{"compound": "Sc2TeS2", "space_group": "Fddd", "method": "HSE06", "theoretical band gap [eV]": 0.7}
{"compound": "Na2Sb4O11", "space_group": "R-3c", "method": "HSE06", "energy of formation [eV/atom]": -1.5}
{"compound": "C49 TiSi2", "space_group": "Cmcm", "system": "gap: HSE06", "method": "Meep, on PBEsol", "mask's difference in best focus between two pitches [nm]": 9.8, "contrast of the mask's dense lines [%]": 90.8}
{"compound": "VFeSbO6", "space_group": "P42nm", "method": "r2SCAN+U, with HSE06's ε∞", "static permittivity": 34}
{"compound": "Cd3ZnO4", "space_group": "Pmn21", "system": "(010) surface", "method": "r²SCAN", "surface energy [J/m2]": 0.9}
{"compound": "ordered InSe0.75S0.25", "space_group": "P63mc", "method": "MPB, on r2SCAN+rVV10 with the gap of HSE06", "least pitch of two waveguides at 1550 nm [nm]": 1354}
{"compound": "Pb2OF2", "space_group": "P42/nmc", "system": "gap: HSE06, wavelength: 589, thickness: 500", "method": "r2SCAN with spin-orbit coupling, by independent particles and with the shift to HSE06's gap, at long wavelengths", "long-wave refractive index by independent particles with spin-orbit coupling": 2.03, "long-wave birefringence by independent particles with spin-orbit coupling": 0.034}
{"compound": "ZnNi6Y12", "space_group": "Im-3", "system": "(100) surface", "method": "r²SCAN", "surface energy [J/m2]": 1.2}
{"compound": "Zn2PdCa2", "space_group": "Immm", "method": "r²SCAN", "shear modulus [GPa]": 22, "Young's modulus [GPa]": 58}
{"compound": "Ba4O3", "space_group": "R-3m", "method": "optB86b-vdW", "energy of formation [eV/atom]": -2.3}
{"compound": "Zn2La5O2", "space_group": "Ima2", "method": "Meep, on r2SCAN+rVV10", "wire-grid extinction ratio at 193 nm [dB]": 11.7, "wire-grid transmittance at 193 nm [%]": 24}
{"compound": "SnSrGeO5", "space_group": "C2/c", "method": "r²SCAN", "density [g/cm³]": 5.49, "energy above competing phases [meV/atom]": -21, "cohesive energy [eV/atom]": 5.15}
{"compound": "alpha-Ta5Si3", "space_group": "I4/mcm", "method": "r²SCAN", "density [g/cm³]": 13.01, "energy above competing phases [meV/atom]": 53, "cohesive energy [eV/atom]": 7.34, "states at Fermi level [per eV per atom]": 0.42, "lab value": "density = 13.06 g/cm³ (given as specific gravity)"}
{"compound": "Cu2O", "space_group": "Pn-3m", "method": "HSE06", "electronic permittivity": 6.25, "lowest optical vibration at Γ [cm⁻¹]": 91, "highest vibration at Γ, with the longitudinal shift [cm⁻¹]": 658, "mean frequency of the polar vibrations [cm⁻¹]": 286, "lab value": "electronic permittivity = 6.46"}
{"compound": "ZnHf3N", "space_group": "Cmcm", "method": "r2SCAN+rVV10", "spin polarisation of the current, negative for the minority spin [%]": 0.00, "root-mean-square Fermi velocity [10⁵ m/s]": 3.89, "lowest plasma frequency of any direction [eV]": 2.62, "resistivity times mean free path [10⁻¹⁶ Ω m²]": 13.7, "resistivity times mean free path, along the best axis [10⁻¹⁶ Ω m²]": 8.0, "resistivity times mean free path, along the worst axis [10⁻¹⁶ Ω m²]": 27.5}
{"compound": "Cu2SiS3", "space_group": "Cmc21", "method": "r2SCAN+rVV10", "lattice thermal conductivity along a at 300 K by the Boltzmann equation in r2SCAN [W/(m K)]": 6.19, "lattice thermal conductivity along b at 300 K by the Boltzmann equation in r2SCAN [W/(m K)]": 6.15, "lattice thermal conductivity along c at 300 K by the Boltzmann equation in r2SCAN [W/(m K)]": 6.97, "free path beyond which half of the heat is carried at 300 K by the Boltzmann equation in r2SCAN [nm]": 190.7, "mean lattice thermal conductivity with one isotope of each element at 300 K by the Boltzmann equation in r2SCAN [W/(m K)]": 6.47, "share of the heat-carrying phonons' scattering that is by four-phonon collisions at 300 K by the Boltzmann equation in r2SCAN [%]": 15.0, "lab value": "thermal conductivity = 2.3 W/(m K) (high-temperature allotrope, polycrystal, 298 K), thermal conductivity = 2.3 W/(m K) (high-temperature form, 300 K)"}
{"compound": "SrN2O6", "space_group": "Pa-3", "method": "HSE06", "theoretical band gap [eV]": 5.9}
{"compound": "Sc6Sb5Te", "space_group": "P4/mmm", "method": "r²SCAN", "density [g/cm³]": 5.47, "energy above competing phases [meV/atom]": 12, "cohesive energy [eV/atom]": 4.43, "states at Fermi level [per eV per atom]": 0.25}
{"compound": "CdCu2SiTe2Se2", "space_group": "Fmm2", "method": "Boltzmann equation in r2SCAN+rVV10", "share of the lattice thermal conductivity that is tunnelling between modes at 300 K by the Boltzmann equation in r2SCAN [%]": 3.00, "ratio of the best direction's lattice thermal conductivity to the worst's at 300 K by the Boltzmann equation in r2SCAN": 1.23, "lattice thermal conductivity in its worst direction at 300 K by the Boltzmann equation in r2SCAN [W/(m K)]": 2.79, "mean width of the phonons, as a share of their frequency, at 300 K by the Boltzmann equation in r2SCAN [%]": 2.80, "mean lattice thermal conductivity in r2SCAN with dispersion forces at 300 K [W/(m K)]": 3.19}
{"compound": "V3Zr3N", "space_group": "Fd-3m", "method": "r²SCAN", "mean ε2 of the transitions between bands from 800 to 2500 nm": 50.2, "mean absorption of a small sphere in water from 700 to 1350 nm [μm² per μm³]": 4.5, "mean absorption of a small sphere in water from 400 to 700 nm [μm² per μm³]": 13.9}
{"compound": "BeGa2O4", "space_group": "Pnma", "method": "r2SCAN+U", "shear modulus [GPa]": 115, "Young's modulus [GPa]": 293}
{"compound": "Sc4LiO5", "space_group": "I4/m", "method": "r2SCAN+rVV10", "contrast of the reflectance between polarisations at 633 nm [points]": 17}
{"compound": "HfCa6S8", "space_group": "Fm-3m", "system": "temperature: 300", "method": "GGA-PBEsol", "lattice thermal conductivity along c at 300 K by the Boltzmann equation in PBEsol [W/(m K)]": 5.58}
{"compound": "Ti2VP3O12", "space_group": "R3c", "method": "r2SCAN+U", "energy of formation [eV/atom]": -2.8}